Computed values

compound & space group & functional & theoretical electronic band gap [eV] \\
\hline
monoclinic LiZn₂BO₄ & Pc, No. 7 & G0W0 with spin-orbit coupling & 5.63 \\